Computed values

* 4H-SiC with a nitrided SiO<sub>2</sub> dielectric on its polar faces, C atom (bonded to 4 Si at 1.81 to 1.98 Å; 2.8 Å from the defect's centre; 1.3 Å into the 4H-SiC from the interface at the Si face (0001) of 4H-SiC) at interstitial H (charge +1; 1.5 Å into the amorphous SiO2 from the interface at the Si face (0001) of 4H-SiC) in a stack: HSE06 (remark: one small model of the interface; includes a wider rearrangement of the stack; atoms move off their sites) net charge on C from ground-state IAO population analysis -1.04 e